With r²SCAN, we obtain for Zr3Te2Se (R32) a bulk modulus of 106 GPa.

With GGA-PBEsol, we obtain for tetragonal ZnYSbO (P4/nmm, tetragonal) a bulk modulus of 74 GPa.

With PET-OMat-S (machine-learned potential), we obtain for orthorhombic NiSrBaH₄ (Cmcm, orthorhombic) a bulk modulus of 31 GPa.

Calculations on monoclinic ZnPd₅ (C2/m, monoclinic) with GGA-PBEsol yield a bulk modulus of 192 GPa.